r2SCAN gives Pd2Ag2Ga7 intermetallic (#12) a number of 4d electrons per palladium atom in filled states of 9.2, an occupied Pd 4d band centre relative to EF of -3.96 eV, a number of 4d electrons per silver atom in filled states of 9.7, an occupied Ag 4d band centre relative to EF of -5.40 eV, a number of 4s electrons per gallium atom in filled states of 1.2 and an occupied Ga 4s band centre relative to EF of -6.10 eV.
r2SCAN predicts that Th2O(PO4)2 (#64) has a number of 6d electrons per thorium atom in filled states of 1.3, a VBM-referenced center of mass of the occupied Th 6d partial DOS of -2.97 eV, a number of 5f electrons per thorium atom in filled states of 0.6, a VBM-referenced center of mass of the occupied Th 5f partial DOS of -1.68 eV, a number of 3p electrons per phosphorus atom in filled states of 1.0 and a VBM-referenced center of mass of the occupied P 3p partial DOS of -4.85 eV.
r2SCAN predicts that Y5PtCu4 intermetallic (#123) has a number of 4d electrons per yttrium atom in filled states of 2.2, an occupied Y 4d band centre relative to EF of -2.15 eV, a number of 5d electrons per platinum atom in filled states of 9.0, an occupied Pt 5d band centre relative to EF of -3.56 eV, a number of 3d electrons per copper atom in filled states of 9.7 and an occupied Cu 3d band centre relative to EF of -3.12 eV.
r2SCAN+rVV10 predicts that Ca3Y3MnSe8 (R-3m) has a number of 4d electrons per yttrium atom in filled states of 1.9, a number of 3d electrons per manganese atom in filled states of 5.3, an occupied Mn 3d band centre relative to EF of -4.05 eV, a number of 4p electrons per selenium atom in filled states of 5.0 and an occupied Se 4p band centre relative to EF of -4.08 eV.
r2SCAN predicts that LaRh2Ga5 intermetallic (#71) has a number of 5d electrons per lanthanum atom in filled states of 2.0, an occupied La 5d band centre relative to EF of -2.45 eV, a number of 4f electrons per lanthanum atom in filled states of 0.2, an occupied La 4f band centre relative to EF of -1.47 eV, a number of 4d electrons per rhodium atom in filled states of 8.4 and an occupied Rh 4d band centre relative to EF of -2.84 eV.
r2SCAN gives the cesium tungsten oxide Cs2WO4 (#12) a number of 5p electrons per cesium atom in filled states of 5.9, a VBM-referenced center of mass of the occupied Cs 5p partial DOS of -5.92 eV, a number of 5d electrons per tungsten atom in filled states of 3.2, a VBM-referenced center of mass of the occupied W 5d partial DOS of -2.76 eV, a number of 2p electrons per oxygen atom in filled states of 4.9 and a VBM-referenced center of mass of the occupied O 2p partial DOS of -1.29 eV.
r2SCAN gives BaLa3 intermetallic (#123) a number of 5p electrons per barium atom in filled states of 6.0, an occupied Ba 5p band centre relative to EF of -14.45 eV, a number of 5d electrons per lanthanum atom in filled states of 2.3, an occupied La 5d band centre relative to EF of -0.94 eV, a number of 4f electrons per lanthanum atom in filled states of 0.1 and an occupied La 4f band centre relative to EF of -0.69 eV.
r2SCAN predicts that AcNi3Cu2 intermetallic (#191) has a number of 3d electrons per copper atom in filled states of 9.7 and an occupied Cu 3d band centre relative to EF of -3.25 eV.